[harmonic transition-state theory on optB88-vdW//rev-vdW-DF2] splitting of SiH3N(CH3)2* into N(CH3)2* and SiH3* on the silicon-terminated (10-12) face of NbSi2 already carrying 9.1 adsorbed chlorine atoms per square nanometer, cell cross-section 1.53 nm^2 (remark: the same calculation in rev-vdW-DF2 missed its lab check on clean surfaces' barriers; the surface itself rearranges; an adsorbed state may be short-lived; the layer has a lower arrangement that the search missed; the layer rearranges into a higher form than its reference, and a lower one may exist; the search may have missed a lower arrangement of the layer; may include a further rebuilding of the surface; may be too fast, as any rise to the separated fragments isn't counted): base-10 logarithm of the forward reaction rate constant in s⁻¹ at 200 °C = -5.5, base-10 logarithm of the forward reaction rate constant in s⁻¹ at 300 °C = -2.9, base-10 logarithm of the forward reaction rate constant in s⁻¹ at 400 °C = -1.0
[harmonic transition-state theory on RPBE//rev-vdW-DF2] SiI3OCH(CH3)2* dissociating to CH3CH(CH3)O* + SiI3* on Si/Ti-terminated C54 TiSi2(131) in the a < b < c axis convention (remark: an adsorbate has partly split; it probably has a faster way to split): base-10 logarithm of the forward reaction rate constant in s⁻¹ at 200 °C = 9.0, base-10 logarithm of the forward reaction rate constant in s⁻¹ at 300 °C = 9.8, base-10 logarithm of the forward reaction rate constant in s⁻¹ at 400 °C = 10.3
[harmonic transition-state theory on optB88-vdW//rev-vdW-DF2] loss of one N atom from adsorbed N2O to the Mo(110) surface, leaving NO* and N*, at a (CH3)3CN precoverage of 2.9 per nm², cell cross-section 1.75 nm^2 (remark: the same calculation in rev-vdW-DF2 missed its lab check on clean surfaces' barriers; an adsorbed state may be short-lived; it may split as it lands): base-10 logarithm of the forward reaction rate constant in s⁻¹ at 200 °C = 13.0, base-10 logarithm of the forward reaction rate constant in s⁻¹ at 300 °C = 13.0, base-10 logarithm of the forward reaction rate constant in s⁻¹ at 400 °C = 13.0
[harmonic transition-state theory on r2SCAN+rVV10//rev-vdW-DF2] loss of a C atom from CNH2* to the Al/Ru-terminated RuAl(110) surface, leaving NH2* + C* (remark: the same calculation in rev-vdW-DF2 missed its lab check on barriers; the slab's lower magnetic state isn't used): base-10 logarithm of the forward reaction rate constant in s⁻¹ at 200 °C = -0.5, base-10 logarithm of the forward reaction rate constant in s⁻¹ at 300 °C = 1.7, base-10 logarithm of the forward reaction rate constant in s⁻¹ at 400 °C = 3.4, log10 of the reverse rate constant in s⁻¹ at 300 °C, per site at unit coverages = 1.1